{"compound": "MoAu5", "space_group": "P2/m", "system": "(001) plane strained biaxially by +0.8%", "method": "HISS", "density of states within about 0.4 eV of the Fermi energy [states/eV per atom]": 0.279, "maximum local spin moment [μ_B]": 2.992}
{"compound": "SrMg3SiN4", "space_group": "Cm", "method": "r2SCAN meta-GGA", "calculated bandgap energy [eV]": 2.39, "lab value": "SrMg3SiN4 (tetragonal, UCr4C4-type, I41/a): optical gap 3.9 eV"}